Formula	System	Theory	Remark	Result
a-InGaZnO (In:Ga:Zn = 4:1:1)	O atom (bonded to 1 In and 2 Zn; 3.69 Å from the defect) at an O vacancy with one H 3.2 Å away (charge -1; as H on metal; the missing O was bonded to 2 In, 1 Ga and 1 Zn; the metals nearest to the vacant site are Ga at 1.5 Å, In at 1.9 Å, In at 2.1 Å, Ga at 3.7 Å and In at 3.8 Å)	LAK on r²SCAN geometries	such values missed their lab check; a learned potential made the glass; it may ionize in a larger cell; metals trap two of the electrons, and in HSE06 such forms are almost never as stable as charge +1; includes a lasting rearrangement of the glass	quadrupole coupling C_Q of ¹⁷O 4.27 MHz
unsupported 6-cation-layer ZrO$_2$ (001) slab cleaved from the monoclinic P21/c phase	(2×1) slab cell, clean, 1 La-for-Zr and 1 F-for-O substitutions per 54 Å² surface unit cell, dopants at the slab centre	LDA on r²SCAN+rVV10 geometries	not checked against measurements	solution energy (taking up hexagonal La2O3 and HF and giving off monoclinic ZrO2 and H2O) -0.950 eV per La; magnitude of the change on doping in the vacuum-level step 0.01 eV
gaseous SeO3	name: selenium trioxide	binary-encounter-Bethe (BEB) theory on G0W0 levels//ωB97X-D3(BJ)	this method missed its lab check	peak total electron-impact ionization cross section 7.33 Å²
H$_2$(ads) → 2 H(ads) on Al/Sc-terminated Al$_3$Sc(111), N(CH$_3$)$_2$ precoverage 4.3 nm⁻²	cell cross-section 1.16 nm^2	RPBE//rev-vdW-DF2	it binds differently on the clean surface	energy of the transition state less that on the clean surface, both relative to the gas 0.08 eV
fluorinated (111) surface of cubic bixbyite Y$_2$O$_3$, 3.1 F atoms/nm²	reaction YH2* + F* → Y vacancy + YH2F(g) at a top Y atom (originally bonded to 3 O and 3 F), 1.94 nm^2 surface supercell	HSE06-D3(BJ)//r²SCAN+rVV10	not checked against measurements	desorption energy of the etch product 8.62 eV
fluorine-passivated Si(100)-2×1 surface with one fluorine atom on each dimer atom	etch step Cl2(g) → Cl (on a further Si and a further Si) + Cl (on the site's own Si), with the surface's Si-Si parted (the first reaction of Cl2 near the Si-Si back bond of (*Si)2SiF2; once the site has reacted with 1 F2), supercell cross-section 1.18 nm²	r²SCAN+rVV10	-	Cl-Cl distance at the transition state (a bond that the reaction breaks) 2.17 Å
TiN(001)/m-ZrO$_2$(010)/TiN(001) (+5.5 O/nm²)	O atom (bonded to 1 B at 1.35 Å, 1 Zr at 1.97 Å and 1 Ti at 2.13 Å; bonded to the added B; 1.7 Å into the monoclinic ZrO2(010) from the electrode's outer plane) at interstitial B (1.2 Å outside the electrode's outer plane) in a stack	PBEsol ΔSCF on r²SCAN geometries	atoms' shifts narrowly missed their lab check; one small model of the interface; includes a wider rearrangement of the stack	core-level O 1s binding-energy shift (relative to the same atom without the defect) 1.64 eV; initial-state part of the O 1s shift (relative to the same atom without the defect) 0.76 eV; final-state (screening) part of the O 1s shift (relative to the same atom without the defect) 0.88 eV
amorphous In-Ga-Zn oxide (In:Ga:Zn = 1:3:6)	O atom (bonded to 1 In and 3 Zn; 3.35 Å from the defect) at interstitial H (charge -1; as H on metal; nearest metals Zn at 1.7 Å, Zn at 1.8 Å, Zn at 1.9 Å, Zn at 2.4 Å and Ga at 3.1 Å)	HSE06 on r²SCAN geometries	such values missed their lab check; a learned potential made the glass; usually not the lowest form at this charge; includes a lasting rearrangement of the glass	quadrupole coupling C_Q of ¹⁷O -2.60 MHz